formula  symmetry  case  functional  result
Cs4HgNi3F12  R-3m  -  DFT (PBE)  mean atomic volume 18.2 Å^3/atom
Sr2GdBiO6 (strontium gadolinium bismuth oxide)  P2_1/c  -  PBE+U  largest atomic spin magnetic moment 6.830 Bohr magnetons
WReS2Se2  P-6m2  -  optB88-vdW  formation energy per atom -0.50 eV atom⁻¹
WMoS2Se2  -  nanosheet, εxx = +3.2%, other strain components zero, x ∥ shortest lattice vector  DFT (PBE)  lowest zone-centre optic mode frequency (negative when imaginary) 111.7 cm⁻¹